DFT results

r2SCAN run on triclinic Pa2GeO6 (P-1, triclinic) finished: volume = 15.1 Å³/atom